Task: estimate the result of a mean-field microkinetic model on r²SCAN+rVV10//rev-vdW-DF2 (worse than guessing on published processes) for AB-type thermal ALD of Ir on the Ir(111) surface (A = Ir(hfac)(CO)$_2$, B = H$_2$O$_2$) (doses: 10 Pa for 2 s then 100 Pa for 10 s, with 5 s purges, hfac: hexafluoroacetylacetonate) (remark: this model missed its lab check; the model has no sink for the precursor's carbon, so any that stays limits growth; no growth of Ir, with solid IrO2 favoured; that may be false, as this functional puts deposition too far uphill).
Answer: net growth per cycle (GPC) of Ir at 200 °C 0.00 atoms/nm²